{"compound": "O-transfer step from adsorbed CF3C(O)2CC(CF3)O to the Ir(100) surface, CF3C(O)2CC(CF3)O* → CF3C(O)CC(CF3)O* + O*", "method": "harmonic transition-state theory on rev-vdW-DF2", "remark": "this method missed its lab check on barriers", "log10 of the forward rate constant in s⁻¹ (200 °C)": 11.0, "log10 of the forward rate constant in s⁻¹ (300 °C)": 11.4, "log10 of the forward rate constant in s⁻¹ (400 °C)": 11.8, "log10 of the backward rate constant in s⁻¹ (300 °C, per site at unit coverages)": 5.1}